First-principles data

At the transition-state theory on HSE06-D3(BJ)//r2SCAN+rVV10 level, the reaction H* + H* → H2(g) (recombinative desorption) at neighbouring atoms of two dimers in one row (Si-H and Si-H) on otherwise bare Si(001)-(2×1) with one Sb atom immediately beneath the site (slab model with a 2.36 nm² lateral cell) (remark: r2SCAN+rVV10 missed its lab check on barriers; its electronic state is in doubt) shows a log10 of the rate constant of crossing the barrier in s⁻¹ (400 °C) of -1.9, a log10 of the rate constant of crossing the barrier in s⁻¹ (600 °C) of 1.8, a log10 of the rate constant of crossing the barrier in s⁻¹ (800 °C) of 4.1 and a log10 of the rate constant of crossing the barrier in s⁻¹ (1000 °C) of 5.7.
At the transition-state theory on ωB97M-V//r2SCAN+rVV10 level, the reaction Si-H* + SiH2Cl2 → Si-SiH2Cl* + HCl (ligand exchange on a hydrogen-ended surface) on dimerized Si$_{0.5}$Ge$_{0.5}$(100)-2×1 with one H adsorbed at each end of every dimer (slab model with a 1.22 nm² lateral cell) (remark: not checked against measurements; one random arrangement of the alloy) shows a log10 of the rate constant of crossing the barrier in s⁻¹ (from the adsorbed state, 300 °C) of -5.2 and a log10 of the rate constant of crossing the barrier in s⁻¹ (from the adsorbed state, 400 °C) of -2.5.
At the transition-state theory on rev-vdW-DF2//r2SCAN+rVV10 level, the reaction Si-H* + GaMe3 → Si-GaMe2* + CH4 (ligand exchange on a hydrogen-ended surface) on H-terminated Si(111) (one H per surface Si atom) (simulation box cross-sectional area: 1.15 nm2) (remark: not checked against measurements) shows a log10 of the rate constant of crossing the barrier in s⁻¹ (from the adsorbed state, 300 °C) of 2.1 and a log10 of the rate constant of crossing the barrier in s⁻¹ (from the adsorbed state, 400 °C) of 3.5.
According to transition-state theory on rev-vdW-DF2//r2SCAN+rVV10, the reaction O-H* + O-Hf(OH)3* → (O)2Hf(OH)2* + H2O (condensation; following O-H* + HfCl4 → O-HfCl3* + HCl and then O-HfCl3* + H2O → O-HfCl2(OH)* + HCl and then O-HfCl2(OH)* + H2O → O-HfCl(OH)2* + HCl and then O-HfCl(OH)2* + H2O → O-Hf(OH)3* + HCl; the grafted Hf is bonded to one O and one OH of the surface) on amorphous SiO2 with 4.1 OH per nm² (1.45 nm² cell) (remark: not checked against measurements; may be largely strain; one patch of a glass that a learned potential made; the products lie above the transition state) has a log10 of the rate constant of crossing the barrier in s⁻¹ (100 °C) of 6.8, a log10 of the rate constant of crossing the barrier in s⁻¹ (200 °C) of 7.9, a log10 of the rate constant of crossing the barrier in s⁻¹ (300 °C) of 8.6 and a log10 of the rate constant of crossing the barrier in s⁻¹ (400 °C) of 9.1.